First-principles data

Within PET-OMat-S (machine-learned potential), Y2IrCo [P4/mmm] is found to have a shear modulus (Hill average) of 45.19 GPa, a Young's modulus (Hill average) of 119.0 GPa, an elastic constant C11 of 167.0 GPa, an elastic constant C12 of 79.22 GPa, an elastic constant C13 of 76.35 GPa and an elastic constant C33 of 175.3 GPa.
Within LDA, HgZnSeTe [Pmm2] is found to have a shear modulus (Hill average) of 19.54 GPa, a Young's modulus (Hill average) of 52.52 GPa, a Poisson's ratio (Hill average) of 0.344, a longitudinal speed of sound in a polycrystal of 3.399 km/s, a transverse speed of sound in a polycrystal of 1.657 km/s and an elastic Debye temperature of 183.5 K.
Ni3In2 [P-3m1] was studied in PET-OMat-S (machine-learned potential), where its shear modulus (Hill average) equals 22.07 GPa, its Young's modulus (Hill average) equals 62.05 GPa, its elastic constant C11 equals 150.5 GPa, its elastic constant C12 equals 109.8 GPa, its elastic constant C13 equals 77.54 GPa and its elastic constant C33 equals 159.7 GPa.
MnTiMoCo [P4mm] was studied in PET-OMat-S (machine-learned potential), where its shear modulus (Hill average) equals 72.90 GPa, its Young's modulus (Hill average) equals 189.0 GPa, its elastic constant C11 equals 253.2 GPa, its elastic constant C12 equals 111.6 GPa, its elastic constant C13 equals 99.23 GPa and its elastic constant C33 equals 263.8 GPa.
Within SevenNet-0 (machine-learned potential), HfIrAg [Cmcm] (on the lattice of HfIrCu) is found to have a shear modulus (Hill average) of 28.99 GPa, a Young's modulus (Hill average) of 83.09 GPa, a Poisson's ratio (Hill average) of 0.433, a longitudinal speed of sound in a polycrystal of 3.874 km/s, a transverse speed of sound in a polycrystal of 1.331 km/s and an elastic Debye temperature of 178.1 K.
Hf2Ti2Cu3 [P3m1] was studied in PET-MAD-S 1.6 (machine-learned potential), where its shear modulus (Hill average) equals 50.18 GPa, its Young's modulus (Hill average) equals 131.5 GPa, its elastic constant C11 equals 199.5 GPa, its elastic constant C12 equals 79.75 GPa, its elastic constant C13 equals 76.15 GPa and its elastic constant C33 equals 179.7 GPa.
Sr2VInAl2S8 [P-42m] was studied in PBEsol, where its shear modulus (Hill average) equals 18.11 GPa, its Young's modulus (Hill average) equals 46.74 GPa, its elastic constant C11 equals 61.12 GPa, its elastic constant C12 equals 19.53 GPa, its elastic constant C13 equals 18.85 GPa and its elastic constant C33 equals 106.9 GPa.
LuIn2BiTe4 [P2/m] (in the LaIn2BiTe4 lattice) was studied in r2SCAN, where its shear modulus (Hill average) equals 17.03 GPa, its Young's modulus (Hill average) equals 41.24 GPa, its Poisson's ratio (Hill average) equals 0.211, its longitudinal speed of sound in a polycrystal equals 2.674 km/s, its transverse speed of sound in a polycrystal equals 1.618 km/s and its elastic Debye temperature equals 161.5 K.
Mg3Pd4Al [I4/mmm] was studied in PET-MAD-S 1.6 (machine-learned potential), where its shear modulus (Hill average) equals 35.59 GPa, its Young's modulus (Hill average) equals 95.74 GPa, its elastic constant C11 equals 172.0 GPa, its elastic constant C12 equals 45.57 GPa, its elastic constant C13 equals 93.48 GPa and its elastic constant C33 equals 117.7 GPa.
BaB6 [Pm-3m] was studied in PET-OMat-S (machine-learned potential), where its shear modulus (Hill average) equals 125.9 GPa, its Young's modulus (Hill average) equals 283.8 GPa, its elastic constant C11 equals 364.6 GPa, its elastic constant C12 equals 7.88 GPa, its elastic constant C44 equals 99.42 GPa and its Poisson's ratio (Hill average) equals 0.127. In the lab, BaB6 (Pm-3m) shows a Young's modulus of 385.4 GPa (293 K).
Within PET-OMat-S (machine-learned potential), Au4Pb [I4/mmm] is found to have a shear modulus (Hill average) of 4.86 GPa, a Young's modulus (Hill average) of 14.20 GPa and a Poisson's ratio (Hill average) of 0.460.
Ba4HgPb2 [R-3m] was studied in PBEsol, where its shear modulus (Hill average) equals 13.54 GPa, its Young's modulus (Hill average) equals 34.04 GPa, its elastic constant C11 equals 42.67 GPa, its elastic constant C12 equals 15.44 GPa, its elastic constant C13 equals 13.44 GPa and its elastic constant C33 equals 40.35 GPa.